Computed values

We ran hybrid DFT (HSE06) on Ni5Ag in P4/mmm (on the lattice of Ni5Cu) and found that its theoretical energy gap is 0.00 eV. We ran hybrid DFT (HSE06) on ordered In0.5Ga0.5Sb in Pmn21 and found that its theoretical energy gap is 0.32 eV. When In0.5Ga0.5Sb (alloy, F-43m) is measured, the band gap is 0.34 eV.